Simulation summary

compound & symmetry & functional & lowest Γ-point phonon frequency excluding acoustic modes (imaginary reported as negative) [cm^-1] \\
\hline
InMnSn & P4/nmm & r2SCAN & 62.78 \\